First-principles data

1. interstitial H near the interface of amorphous ZrO2 on amorphous Al2O3, 1.4 Å into the amorphous Al2O3 from interface 2, bonded to 1 O at charge +1, bonded to 1 Zr at charge -1: HISS (remark: one site in one model; a metastable level in HSE06; the H stays a proton, with its electrons on the stack's own atoms; the same calculation in HSE06 missed its lab check) 0/-1 CTL referenced to the VBM of amorphous ZrO2 3.87 eV